{"formula": "Ca2NiRh3Ge4", "sg": "P-4m2", "xc": "r2SCAN", "product of resistivity and electron mean free path along the least favourable axis [×10⁻¹⁶ Ω m²]": 42.9}
{"formula": "orthorhombic La2Zn3", "sg": "Cmcm, No. 63", "xc": "r2SCAN", "product of resistivity and electron mean free path along the least favourable axis [×10⁻¹⁶ Ω m²]": 32.4, "charge-current spin polarization Pj [%]": 10}